First-principles data

Q: What does r2SCAN give for Ta2Nb3C4 (#12)?
A: The unscreened plasma energy of free electrons is 3.91 eV, the least unscreened plasma energy over polarisations is 3.38 eV, the lowest plasmon is 23.23 eV, the sunlight absorbed by an opaque piece is 42 %, the daylight through a 10 nm film is 22 % and the width of hyperbolic range is 0.00 eV.

Task: estimate the r2SCAN result for SrPtCuAs2 (#129).
Answer: unscreened plasma energy of free electrons 4.09 eV, least unscreened plasma energy over polarisations 2.74 eV, lowest plasmon 15.06 eV, plasmonic quality −ε1/ε2 at 633 nm 0.43, sunlight absorbed by an opaque piece 47 % and daylight through a 10 nm film 54 %

Task: estimate the r2SCAN result for Hf3GeC2 (P63/mmc).
Answer: unscreened plasma energy of free electrons 4.88 eV, least unscreened plasma energy over polarisations 4.29 eV, lowest plasmon 20.17 eV, sunlight absorbed by an opaque piece 46 %, daylight through a 10 nm film 24 % and width of hyperbolic range 0.00 eV

Q: What does r2SCAN give for MnCoIrGa (#216)?
A: The unscreened plasma energy of free electrons is 3.96 eV, the lowest plasmon is 15.43 eV, the sunlight absorbed by an opaque piece is 47 %, the daylight through a 10 nm film is 19 % and the mean interband ε2 from 800 to 2500 nm is 21.

Task: estimate the r2SCAN result for Fe7Zn (#225).
Answer: unscreened plasma energy of free electrons 5.01 eV, lowest plasmon 12.60 eV, plasmonic quality −ε1/ε2 at 633 nm 0.39, sunlight absorbed by an opaque piece 34 %, daylight through a 10 nm film 25 % and mean interband ε2 from 800 to 2500 nm 49

Q: What does r2SCAN give for MgPd4Sn3 (I4/mmm)?
A: The unscreened plasma energy of free electrons is 6.11 eV, the least unscreened plasma energy over polarisations is 5.22 eV, the lowest plasmon is 11.71 eV, the plasmonic quality −ε1/ε2 at 633 nm is 0.81, the sunlight absorbed by an opaque piece is 32 % and the daylight through a 10 nm film is 35 %.

Q: What does r2SCAN+rVV10 give for Ba2MgPt3Sb4 (#115)?
A: The unscreened plasma energy of free electrons is 3.69 eV, the least unscreened plasma energy over polarisations is 2.40 eV, the lowest plasmon is 12.59 eV, the sunlight absorbed by an opaque piece is 50 %, the daylight through a 10 nm film is 39 % and the width of hyperbolic range is 0.00 eV.

Q: What does r2SCAN give for Zr6RhPd (R-3)?
A: The unscreened plasma energy of free electrons is 3.27 eV, the lowest plasmon is 15.61 eV, the plasmonic quality −ε1/ε2 at 633 nm is 0.30, the sunlight absorbed by an opaque piece is 34 %, the daylight through a 10 nm film is 17 % and the width of hyperbolic range is 0.00 eV.

Q: What does r2SCAN give for La4NiIn (#15)?
A: The unscreened plasma energy of free electrons is 2.16 eV, the least unscreened plasma energy over polarisations is 2.05 eV, the lowest plasmon is 11.22 eV, the plasmonic quality −ε1/ε2 at 633 nm is 0.38, the sunlight absorbed by an opaque piece is 36 % and the daylight through a 10 nm film is 25 %.

Task: estimate the r2SCAN result for La2Pd2Ag (#127).
Answer: unscreened plasma energy of free electrons 3.43 eV, least unscreened plasma energy over polarisations 3.33 eV, lowest plasmon 10.75 eV, plasmonic quality −ε1/ε2 at 633 nm 0.24, sunlight absorbed by an opaque piece 43 % and daylight through a 10 nm film 36 %

Q: What does r2SCAN give for SrPt2GaGe (#129)?
A: The unscreened plasma energy of free electrons is 4.90 eV, the least unscreened plasma energy over polarisations is 3.87 eV, the lowest plasmon is 14.12 eV, the plasmonic quality −ε1/ε2 at 633 nm is 0.90, the sunlight absorbed by an opaque piece is 35 % and the daylight through a 10 nm film is 41 %.

Task: estimate the r2SCAN result for CaPd6Al4 (P-6m2).
Answer: unscreened plasma energy of free electrons 3.97 eV, lowest plasmon 15.44 eV, plasmonic quality −ε1/ε2 at 633 nm 0.43, sunlight absorbed by an opaque piece 38 %, daylight through a 10 nm film 32 % and width of hyperbolic range 0.00 eV